First-principles data

| Formula | Symmetry | Theory | Log moment slope with log volume | Hydrostatic bulk modulus [GPa] |
|---|---|---|---|---|
| Sc6O | Pnma | r2SCAN | 0.85 | 71.4 |
| RhMn2S6 | C2/m | r2SCAN+rVV10 | 0.65 | 37.8 |
| BiAu2Sr5 | I4/mcm | r2SCAN | -0.28 | 29.9 |
| CaMnCoSi2 | I-4m2 | r2SCAN | 2.44 | 86.4 |
| FeMn2 | C2/c | r2SCAN | 1.04 | 84.2 |
| MgCuP2O7 | P-1 | r2SCAN | -0.08 | 48.4 |
| Sn4V6Sc | R-3m | r2SCAN | 3.92 | 111 |
| AlWV4 | Cmmm | r2SCAN | 8.67 | 177 |